DFT results

We ran r2SCAN on the (001) surface of ZrTiNi2Cu2Al2 (P-4m2) (ZrAl-terminated, with NiCu beneath and, on the other side, NiCu-terminated, with TiAl beneath) and found that its average surface formation energy is 2.12 J m-2 and its mean direction-averaged surface stress (tensile positive) is 3.2 N/m.
We ran r²SCAN+rVV10 on a random alloy of Sr1.5Ca1.5SiO (Pnma) and found that its mixing energy is 23.3 meV/atom, its symmetric Margules parameter W is 0.155 eV per shared site, its ρ_calc is 3.41 g/cm^3 and its excess volume relative to Vegard's law is 0.4 %.